| Formula | Case | Method | Remark | Isotropic ⁹¹Zr hyperfine coupling a [MHz] |
|---|---|---|---|---|
| monoclinic zirconium(IV) oxide | Ge_Zr-Ti_Zr complex, charge +1, spin 1/2, about C1 symmetry, nucleus: Zr with 7 O at 2.02 to 2.32 Å, 2.23 Å from the atom with the most spin | r²SCAN on HSE06 geometries | a lower, rearranged state exists; the isotropic part is numerically unsure by about 3 MHz; the isotropic part lacks core polarization; in a test radical the isotropic part was over 25% off the all-electron value | 6.76 |